First-principles data

According to r2SCAN+U, NiMn4O5 (I4/m) has a ρ_calc of 5.63 g/cm^3 and a ΔE vs. competing phases of 23 meV atom⁻¹.
At the r2SCAN+rVV10 level, Zn3AsP (I4_1/acd) shows a calculated energy band gap of 0.70 eV.
At the r2SCAN level, the Ir6Bi5S2(0001) surface (R-3m) shows a surface energy σ of 0.29 J/m^2.
According to r2SCAN, TlSnF6 (R-3) has a cell volume per atom of 16.2 Å³ per atom.